DFT results

According to r2SCAN with semicore states, an O atom (bonded to 2 In and 2 Ga at 1.86 to 2.26 Å) in amorphous InGaZnO4 quenched at 270 K/ps (sample 1, generated by quenching, no defect introduced) (remark: such values missed their lab check; a learned potential made the glass; the sign means little, as η is near 1) has a ¹⁷O quadrupole coupling C_Q (eQV_zz/h) of 2.37 MHz.